Computed values

| crystal | symmetry | case | functional | remark | result |
|---|---|---|---|---|---|
| PbCdSe2 | R3m | Sb at the Se position (3-fold site), 1 out of 14 | vdW-DF-cx | doubtful: the moment doesn't fit the electron count, so bands are partly filled on this k-mesh | total magnetic moment per cell 0.782 μB; maximum local spin moment 0.368 μB |
| (001) Sc2GeTe4 surface | P-1 | 19.2 Å thick film | PBEsol | - | ionization potential (IP) 4.77 eV |
| NiCu3Al6 | P3m1 | - | r²SCAN-L | - | density of states within about 0.4 eV of the Fermi energy 0.245 states/eV per atom |
| NbNi2 | P63/mmc | - | PBEsol | - | E_f -0.22 eV atom⁻¹ |
| (010) Ca3Zn2As4 surface | C2/m | 8.2 Å thick film | MS-B86bl | - | electron affinity χ 3.35 eV |
| SrIrCoSi2 | I-4m2 | - | SevenNet-0 (machine-learned potential) | - | E_f -0.70 eV atom⁻¹ |
| Mn3PtS8 | R-3m | sheet, 1 layer | rVV10 | - | maximum local spin moment 2.884 μB |
| (111) Hf6Al2N surface | Fm-3m | 20.1 Å thick film | r²SCAN+SOC | - | WF 4.27 eV |
| Hf2Zr3Sb3 | P63/mcm | neutral vacant Sb site, 32-atom supercell | HSE06 | - | density of states within about 0.4 eV of the Fermi energy 0.576 states/eV per atom |
| (10-11) Hf2CN4 surface | P-3m1 | 11.3 Å thick film | HSE06 | - | electron affinity χ 2.43 eV |
| Co8NiPt2 | Cm | - | r²SCAN+rVV10 | doubtful: it includes the strain energy of another functional's geometry | ΔH_mix relative to Co8Ni3 (C2/m) and Co8Pt3 (C2/m) 2.621 meV/atom |
| A15 Nb3Pt | Pm-3n | Mg substituting for Pt, 1 in 8 | r²SCAN+SOC | - | density of states within about 0.4 eV of the Fermi energy 0.954 states/eV per atom |
| Pb7SnSe3Te5 | P1 | neutral Se-on-Pb antisite (site 5 of 7), 32-atom cell, chemical potentials of the pure elements | LDA | doubtful: it includes the strain energy of another functional's geometry | E_f 2.00 eV |
| AlB2N3 | Pm | S at the N position (site 4 of 6), 1 out of 36 | r²SCAN | doubtful | ΔE_sub 4.72 eV |
| Ca3As2P | P-62m | Sc at the Ca position (site 2 of 2), 1 out of 18 | HSE06 | - | theoretical E_LUMO − E_HOMO 0.000 eV |
| (001) Ir2Rh surface | Immm | 12.1 Å thick film | LDA | doubtful: it includes the strain energy of another functional's geometry | surface energy γ 4.01 J/m^2 |
| langasite-type Ca3Ga3Si2TaO14 | - | N at the O position (next to 1 Ga and 1 Si), 1 out of 28 | r²SCAN | - | total magnetic moment per cell 1 μB; maximum local spin moment 0.608 μB |
| In2SSe2 | - | As at the Se position (site 1 of 2) in a sheet, 1 out of 8 | PBEsol | - | total magnetic moment per cell 1 μB; maximum local spin moment 0.440 μB |
| Rh2MoO6 | P42/mnm | neutral vacant O site (site 2 of 2), 36-atom supercell | HSEsol | - | density of states within about 0.4 eV of the Fermi energy 0.047 states/eV per atom |
| UNi2P2 | I4/mmm | (100) surface, 3.7 Å film | PBEsol | - | WF 4.64 eV |
| LiCl | P42/mnm | (101) surface, 10.1 Å film | r²SCAN | - | surface energy γ 0.28 J/m^2 |
| Sr2FeO3F | I4mm | neutral Sr vacancy (next to 4 F and 5 O), 28-atom cell | HSEsol | - | theoretical widest band gap in the vicinity of the Fermi level 1.622 eV; theoretical E_LUMO − E_HOMO 1.622 eV; total magnetic moment per cell 2 μB; maximum local spin moment 4.093 μB |
| monoclinic wolframite-type copper(II) tungstate | - | Y at the W position, 1 out of 4 | r²SCAN | not the ground state; doubtful: the moment doesn't fit the electron count, so bands are partly filled on this k-mesh | total magnetic moment per cell 2.55 μB; maximum local spin moment 0.956 μB |
| Cd2HgO3 | Imm2 | - | HLE17 | - | harmonic mean of the directional hole effective masses 0.275 mₑ |